Calculated properties

According to DFT-PBEsol, C1 Ge2 Sn9 [P3m1, trigonal] has a density of 5.741 g/cm³, a mean distance to the nearest neighbour of 2.589 Å, a lattice constant a of 4.344 Å, a lattice constant c of 21.69 Å and a mean distance from the Sn site to its first shell of neighbours of 2.711 Å. In the lab, InN (P63mc) shows a density of 6810 kg/m³ (wurtzite, 300 K) and a = 3.545, c = 5.703 Å (wurtzite, 298 K). At the DFT-PBE level, wurtzite InN [P63mc] shows a density of 6.647 g/cm³, a mean distance to the nearest neighbour of 2.184 Å, a lattice constant a of 3.583 Å, a lattice constant c of 5.791 Å and a mean distance from the N site to its 4 nearest neighbours of 2.187 Å. At the DFT-PBEsol level, Bi1 Co1 Ti1 [F-43m, cubic] shows a density of 9.963 g/cm³, a mean distance to the nearest neighbour of 2.576 Å, a lattice constant a of 5.949 Å and a mean distance from the Ti site to its 4 nearest neighbours of 2.576 Å. At the PBE+D3(BJ) level, Al1 As4 B3 [Imm2, orthorhombic] shows a density of 3.859 g/cm³, a mean distance to the nearest neighbour of 2.011 Å, a lattice constant a of 3.514 Å, a lattice constant b of 14.02 Å, a lattice constant c of 6.274 Å and a mean distance from the As site to its first shell of neighbours of 2.014 Å. Experiment gives unstrained BaSnO3 (Pm-3m) a density of 7.24 g/cm³. At the DFT-PBE level, cubic BaSnO<sub>3</sub> (uniaxial strain ε = -0.5% along [001]) shows a density of 6.907 g/cm³, a mean distance to the nearest neighbour of 2.261 Å, a shortest distance from Sn to its first shell of neighbours of 2.082 Å, a longest distance from Sn to its first shell of neighbours of 2.095 Å and a mean transverse strain of 0.115 %. According to DFT-PBE, As1 B3 P1 Sb1 [P3m1, trigonal] has a density of 4.908 g/cm³, a mean distance to the nearest neighbour of 2.057 Å, a lattice constant a of 3.458 Å, a lattice constant c of 8.497 Å and a mean distance from the B site to its 4 nearest neighbours of 2.122 Å. At the DFT-PBE level, Bi2 O6 Sn1 Sr1 [R32, rhombohedral] shows a density of 6.917 g/cm³, a mean distance to the nearest neighbour of 2.148 Å, a lattice constant a of 6.151 Å, a lattice constant c of 15.83 Å and a mean distance from the Bi site to its 6 nearest neighbours of 2.393 Å. According to PBE+D3(BJ), Re1 S1 Se1 [P-6m2, hexagonal] has a density of 9.263 g/cm³, a mean distance to the nearest neighbour of 2.465 Å, a lattice constant a of 3.158 Å, a lattice constant c of 12.34 Å and a mean distance from the Re site to its 6 nearest neighbours of 2.465 Å.